Simulation summary

Formula & Space group & Method & V/N [Å³/atom] \\
\hline
MgYCu$_2$Ga$_2$ & P$\bar{3}$m1 & DFT-HSE06 & 17.7 \\